Formula, Symmetry, Functional, N(E) within ~0.2 eV of EF [states/eV per atom]
NbRu2Al, P4/mmm, LDA, 0.318
MoReS2Se2, P-6m2, r²SCAN+D3(BJ), 0.407